DFT results

With r²SCAN, we obtain for the (110) surface of Cu2CdSiS4 [Pc] (remark: may be polar) a surface energy σ of 0.36 J/m2. Calculations on orthorhombic NSbSi [#29] with r²SCAN yield a cell volume per atom of 22.3 Å³/atom. With G0W0 with spin-orbit coupling, we obtain for HgBeTe2 [P42/m] a calculated bandgap of 2.37 eV. Calculations on Ca5Pt2 [R-3m] with r²SCAN yield a density ρ of 4.11 g/cm3, an energy relative to competing phases of 182 meV per atom, an atomization energy per atom of 3.67 eV atom⁻¹ and an electronic DOS g(E_F) of 0.47 per eV per atom.